Calculated properties

- otherwise bare amorphous Al₂O₃ slab carrying 0.9 adsorbed HBr per nm², periodic surface cell, 1.11 nm² in area: r2SCAN+rVV10 (remark: a rebuilt layer, which a real surface needn't reach; one patch of a glass that a learned potential made) E_VBM − E_vac for the upper half of the slab -7.15 eV, LUMO energy of the top half of the slab with respect to the vacuum level -3.10 eV
- V_O with 2 added H near the m-HfO₂(001)/a-SiO₂ interface, at a depth of 0.2 Å in monoclinic HfO₂ from interface 1: DFT (r2SCAN) (remark: one site in one model; a metastable level in HSE06; the passivant doesn't stay bonded at the defect; a nearby site is lower; a lower state of another sort isn't counted; includes a wider rearrangement of the stack; the same calculation in HSE06 missed its lab check) (+3/+2) charge transition level above the VBM of monoclinic HfO₂ 0.05 eV
- second transition state for breaking the Si-N bond between Si(NHSiH₃)₂(NH₂) and NH₂ by the OH⁻ anion with the N(CH₃)₄⁺ cation in water, in a cluster model of silicon nitride, 3 further explicit waters, etchant at 1 mol/L, its parts already together, associative path; at this point: H transfer: B3LYP-D4/C-PCM length of the Si–N bond to the leaving group 1.907 angstrom, imaginary frequency (absolute value) 884 cm⁻¹
- wet chemical oxidation of the Ga-As bond in GaAs (cluster model GaCl₂(H₂O)-AsH₂) by aqueous Br₂, reactants plus 3 explicit H2O, etchant conc. 1 M, multistep oxidative route: ωB97M-V/C-PCM//B3LYP-D4 (remark: this method missed its lab check; the change with temperature is unreliable; the metal has fewer neighbors than in many solids, so may react far more easily than its film; the metal may hold too few waters; ωB97M-V's barriers on metals are below measured ones) decadic logarithm of the Eyring–Polanyi rate per bond in s⁻¹ at 80 °C with etchant at 1 mol dm⁻³ 10.9
- 4H-SiC in P63mc, Ti on Si's site next to interstitial C, 4H polytype, charge +1, spin 1/2, on the quasi-cubic site of Si, about Cs symmetry, nucleus: Ti with 6 C at 1.98 to 2.59 Å, part of the defect, 2.31 Å from the atom with the most spin: hybrid DFT (HSE06) (remark: transition-metal guests' couplings missed their lab check; this charge is never the stable one; much of the isotropic part may be the PAW potential's error; the orbital term is left out, and may be large) principal value of A(⁴⁷Ti) with the smallest magnitude 7.97 MHz, ⁴⁷Ti principal hyperfine coupling constant (intermediate in magnitude) 16.1 MHz, largest-magnitude principal value of the ⁴⁷Ti hyperfine tensor 25.1 MHz, core-polarization contribution to the ⁴⁷Ti isotropic hyperfine coupling 15.6 MHz
- c-Si, Ga–Mn complex (Ga_{Si}–Mnᵢ), charge +1, spin 5/2, about C3v symmetry, nucleus: Mn with 1 Ga at 2.47 Å and 9 Si at 2.52 to 2.82 Å, part of the defect and with the most spin: PBEsol on HSE06 geometries (remark: not checked against measurements) nuclear quadrupole coupling constant of ⁵⁵Mn -13.2 MHz
- alpha-cristobalite SiO₂ (101) surface carrying 4.9 × 10¹⁴ single silanols/cm², band of the rock of CH3 bonded to C (mixed with the skeletal bend at N bonded to two C and Hf; Hf-N stretch of N bonded to two C and Hf; the 6th highest in wavenumber of 7 such; one mode per cell) at the reacting site after the step O-H* + Hf(NEt2)4 → O-Hf(NEt2)3* + HNEt2, computational cell 1.6 nm² in area: rev-vdW-DF2 (remark: such values missed their lab check in r2SCAN+rVV10; the product may have lower forms) harmonic frequency ω 546 cm⁻¹
- underdense amorphous InGaZnO₄ of density 5.24 g/cm³, Ga atom (neighbours O at 1.83, 1.89, 1.97, 1.99 and 2.02 Å; nearest metal Ga at 2.81 Å; 6.76 Å from the defect) at an O vacancy holding one H (charge 0; as H on metal; the missing O was bonded to 2 Ga and 1 Zn; nearest metals Zn at 1.8 Å, Ga at 2.0 Å, Ga at 2.8 Å, Ga at 3.7 Å and Ga at 4.0 Å): HSE06 on r2SCAN geometries (remark: not checked against measurements; a learned potential made the glass; this method's Ga and In couplings were 30 to 70% too small in two measured radicals; the isotropic part lacks core polarization; this form is never the stable one in HSE06) isotropic hyperfine parameter for ⁶⁹Ga 56.6 MHz, ⁶⁹Ga principal HFCC (smallest in magnitude) 54.4 MHz, ⁶⁹Ga hyperfine principal value (intermediate in magnitude) 55.0 MHz, ⁶⁹Ga hyperfine tensor eigenvalue of greatest magnitude 60.4 MHz